HfNi2Si2 (space group I4/mmm), manganese-on-nickel substitution (Mn(Ni)), 1 out of 10
functional: DFT (PBEsol)
density of states within about 0.4 eV of the Fermi level: 0.557 states/eV per atom

Sc2Co3Al (space group R-3m)
functional: OFR2
density of states within about 0.4 eV of the Fermi level: 1.246 states/eV per atom

RuIr3O8 (space group R-3)
functional: AM05
density of states within about 0.4 eV of the Fermi level: 0.609 states/eV per atom

V5RuGe2 (space group P-4m2), copper-on-ruthenium substitution (Cu(Ru)), 1 out of 4
functional: DFT (r2SCAN)
density of states within about 0.4 eV of the Fermi level: 0.652 states/eV per atom

C15 TiCo2 (space group Fd-3m), Ge substituting for Ti, 1 in 8
functional: hybrid DFT (HSE06)
density of states within about 0.4 eV of the Fermi level: 0.492 states/eV per atom
spin polarisation near the Fermi level: -5.75 %
net spin moment of the cell: 17.57 μB
largest spin moment on one atom: 1.914 μB

Zr2Cr3Si (space group P63/mmc), titanium-on-chromium substitution (Ti(Cr)), 1 out of 18
functional: DFT (LDA)
density of states within about 0.4 eV of the Fermi level: 0.990 states/eV per atom

V2Pt9Au (space group P4/mmm), nickel-on-platinum substitution (Ni(Pt)) (site 4 of 4), 1 out of 18
functional: DFT (PBEsol)
density of states within about 0.4 eV of the Fermi level: 1.008 states/eV per atom
spin polarisation near the Fermi level: 18.79 %
largest spin moment on one atom: 0.578 μB

LaO2 (space group P-1)
functional: DFT (r2SCAN)
density of states within about 0.4 eV of the Fermi level: 0.744 states/eV per atom

HfTa2MoC4 (space group I-4m2)
functional: rMS-RPBEl
density of states within about 0.4 eV of the Fermi level: 0.377 states/eV per atom

SrNi2Zn3 (space group P6/mmm), platinum-on-nickel substitution (Pt(Ni)), 1 out of 12
functional: rev-vdW-DF2
density of states within about 0.4 eV of the Fermi level: 0.501 states/eV per atom

NbV4In (space group F-43m), neutral missing niobium atom (Va(Nb)), 24-atom supercell
functional: DFT (PBEsol)
density of states within about 0.4 eV of the Fermi level: 1.162 states/eV per atom

Mg2LaZn4 (space group I4/mmm), neutral missing magnesium atom (V(Mg)), 28-atom supercell
functional: DFT (r2SCAN)
density of states within about 0.4 eV of the Fermi level: 0.424 states/eV per atom

Ba2Sr8Mg (space group P4/mmm)
functional: DFT (r2SCAN)
density of states within about 0.4 eV of the Fermi level: 1.436 states/eV per atom

Y5InGa2 (space group I4/mcm), neutral oxygen interstitial (O(i)), 32-atom supercell
functional: hybrid DFT (HSE06)
density of states within about 0.4 eV of the Fermi level: 0.531 states/eV per atom

CaPt3P (space group I4mm)
functional: DFT (r2SCAN)
density of states within about 0.4 eV of the Fermi level: 0.473 states/eV per atom

Y3CoAl3Si2 (space group P31m), neutral cobalt on the aluminum site (Co(Al)), 27-atom supercell
functional: vdW-DF-cx
density of states within about 0.4 eV of the Fermi level: 0.481 states/eV per atom
spin polarisation near the Fermi level: -12.34 %
net spin moment of the cell: 1.549 μB
largest spin moment on one atom: 1.119 μB

CaLa2Bi9 (space group P4/mmm)
functional: DFT (PBEsol)
density of states within about 0.4 eV of the Fermi level: 0.532 states/eV per atom

MgMo2O5 (space group Cmcm), sulfur-on-oxygen substitution (S(O)) (next to 1 Mg and 3 Mo), 1 out of 30
functional: hybrid DFT (HSE06)
remark: doubtful: the cell isn't fully relaxed
density of states within about 0.4 eV of the Fermi level: 0.113 states/eV per atom

hexagonal Mn3Sn (space group P63/mmc), In substituting for Sn, 1 in 6
functional: DFT (PBEsol)
density of states within about 0.4 eV of the Fermi level: 1.333 states/eV per atom
spin polarisation near the Fermi level: 33.67 %
largest spin moment on one atom: 1.649 μB

Ti2Ta2Ru3Cu (space group R3m), neutral Ta-on-Ru antisite (site 2 of 3), 32-atom cell
functional: hybrid DFT (HSE06)
density of states within about 0.4 eV of the Fermi level: 0.321 states/eV per atom

TaCoAl5 (space group P4/mmm), copper-on-cobalt substitution (Cu(Co)), 1 out of 4
functional: vdW-DF-cx
density of states within about 0.4 eV of the Fermi level: 0.482 states/eV per atom

VMn2As (space group Fm-3m), germanium-on-arsenic substitution (Ge(As)), 1 out of 8
functional: hybrid DFT (HSE06)
density of states within about 0.4 eV of the Fermi level: 0.338 states/eV per atom

SrCeI4 (space group C2/c), lutetium-on-strontium substitution (Lu(Sr)), 1 out of 4
functional: v2-sregTM
density of states within about 0.4 eV of the Fermi level: 0.673 states/eV per atom
spin polarisation near the Fermi level: 62.24 %
net spin moment of the cell: 5.843 μB
largest spin moment on one atom: 1.299 μB

FeCo2 (space group R3m)
functional: DFT (LDA)
density of states within about 0.4 eV of the Fermi level: 1.232 states/eV per atom
spin polarisation near the Fermi level: -39.95 %
largest spin moment on one atom: 2.600 μB